Simulation summary

orthorhombic HfO$_{2}$ (Pbca, #61), (0 0 1) surface plane, film 5.1 angstroms in thickness / GGA-PBEsol (remark: doubtful: it includes the strain energy of another functional's geometry) / specific surface energy: 1.71 J/m²
ScVB2 (Pmn21), (100) surface, 9.2 Å film / PET-OMAD-S (machine-learned potential) / specific surface energy: 2.73 J/m²
orthorhombic AuCuSn$_{2}$ (Imm2, #44), (0 1 0) surface plane, film 10.7 angstroms in thickness / LDA (remark: doubtful: it includes the strain energy of another functional's geometry) / specific surface energy: 1.46 J/m²
dhcp Al, (0001) surface plane, film 16.5 angstroms in thickness / LDA / specific surface energy: 0.97 J/m² [measured: Al (Fm-3m): mean surface energy 0.98 J/m² (crystal-vapor)]
tetragonal TiVO$_{4}$ (P$\bar{4}$2$_{1}$m, #113), (1 0 0) surface plane, film 9.2 angstroms in thickness / SevenNet-0 (machine-learned potential) / specific surface energy: 0.50 J/m²
ferroelectric LiNbO$_{3}$ (R3c, #161), (11$\bar{2}$0) surface plane, film 5.2 angstroms in thickness / LDA (remark: doubtful: it includes the strain energy of another functional's geometry) / specific surface energy: 1.33 J/m²
monoclinic CoPdSi$_{2}$ (P2$_{1}$, #4), (1 0 0) surface plane, film 9.3 angstroms in thickness / MACE-MPA-0 (machine-learned potential) / specific surface energy: 1.11 J/m²
trigonal ordered Ta$_{0.5}$Nb$_{0.5}$C (P$\bar{3}$m1, #164), (10$\bar{1}$0) surface plane, film 16.2 angstroms in thickness / LDA (remark: doubtful: it includes the strain energy of another functional's geometry) / specific surface energy: 2.37 J/m²
SiC (P63/mmc), (10-10) surface, 9.9 Å film / GGA-PBEsol / specific surface energy: 3.34 J/m² [measured: SiC (phase not stated): mean surface energy 2.8 J/m² (ceramic)]
L12 Fe$_{3}$Ge, (1 1 1) surface plane, film 8.4 angstroms in thickness / GGA-PBE / specific surface energy: 1.53 J/m²
monoclinic ordered ZnS$_{0.25}$Se$_{0.25}$Te$_{0.5}$ (Cm, #8), (0 1 0) surface plane, film 4.2 angstroms in thickness / GGA-PBE / specific surface energy: 0.18 J/m²
orthorhombic Sn$_{2}$CGe (Pmn2$_{1}$, #31), (1 0 0) surface plane, film 3.9 angstroms in thickness / r²SCAN / specific surface energy: 0.75 J/m²
D019 Ti$_{3}$Sn, (0001) surface plane, film 9.4 angstroms in thickness / SevenNet-l3i5 (machine-learned potential) / specific surface energy: 1.10 J/m²
orthorhombic BaTa$_{2}$O$_{6}$ (Pbam, #55), (1 0 0) surface plane, film 6.1 angstroms in thickness / GGA-PBEsol / specific surface energy: 0.88 J/m²
Fe2CoNi (I4/mmm), (100) surface, 3.6 Å film / SevenNet-l3i5 (machine-learned potential) / specific surface energy: 1.71 J/m²
trigonal GeSiC (P3m1, #156), (11$\bar{2}$0) surface plane, film 4.9 angstroms in thickness / PET-OMat-S (machine-learned potential) / specific surface energy: 1.14 J/m²